Calculated properties

compound & method & remark & Ead, free-atom reference (negative for exothermic adsorption) [eV] \\
\hline
a single Co adatom on one layer of pseudomorphic Ir on Rh(111) & r²SCAN+rVV10 & this method missed its lab check on metal adatoms; the program warned about an electronic state; the slab's magnetism may be an artefact; the added element's arrangement is assumed & -4.083 \\
single ruthenium adatom on Cu(100) whose surface layer is a quarter Sn & RPBE & the same calculation in r2SCAN+rVV10 missed its lab check on metal adatoms; a lower site may have been missed; the adatom is metastable, as it's lower once it enters or rearranges the surface; the adatom is partly embedded, or the surface buckles under it; the added element's arrangement is assumed & -3.136 \\
lone P ad-atom on Ru(0001) & PBEsol & not checked against measurements & -6.065 \\